- subsurface interstitial H in stepped Ir(211), areal hydrogen concentration 1.4 nm⁻², lowest-energy configuration with the atom 2.15–4.3 Å below the surface: rev-vdW-DF2 (remark: this method missed its lab check on pure metals) energy change per hydrogen atom absorbed from H2 gas (negative if energy is released) 1.04 eV, ΔE relative to on-surface H 1.80 eV
- subsurface interstitial N under the Ni/Si-terminated NiSi(111) surface, axes b < a < c, 1.3 N atoms/nm², most stable site 2.15 to 4.3 Å deep: RPBE on rescaled rev-vdW-DF2 geometries (remark: the same calculation in rev-vdW-DF2 missed its lab check on pure metals) absorption energy of N relative to NH3(g) − 3/2 H2(g) (negative = exothermic) 2.50 eV, ΔE relative to on-surface N 2.01 eV
- interstitial H in the W(110) subsurface, 1.8 × 10¹⁴ H atoms/cm², most stable position down to a depth of 2.15 Å: RPBE on rescaled rev-vdW-DF2 geometries (remark: the same calculation in rev-vdW-DF2 missed its lab check on pure metals) energy change per hydrogen atom absorbed from H2 gas (negative if energy is released) 1.11 eV, ΔE relative to on-surface H 1.72 eV
- interstitial B in the Ru(0001) subsurface, areal boron concentration 1.7 nm⁻², lowest-energy configuration with the atom 2.15–4.3 Å below the surface: BEEF-vdW on rescaled rev-vdW-DF2 geometries (remark: the same calculation in rev-vdW-DF2 missed its lab check on pure metals) absorption energy of B relative to BH3(g) − 3/2 H2(g) (negative = exothermic) 0.16 eV, ΔE relative to on-surface B 1.02 eV